Calculated properties

Q: What does DFT (PBEsol) give for a freestanding sheet of MgSnGe<sub>2</sub>O<sub>4</sub> (remark: doubtful: the cell and its end members may not have kept one structure)?
A: The ΔE<sub>mix</sub> vs. isostructural 2D MgSn<sub>3</sub>O<sub>4</sub> and 2D MgGe<sub>3</sub>O<sub>4</sub> is -2.513 meV/atom.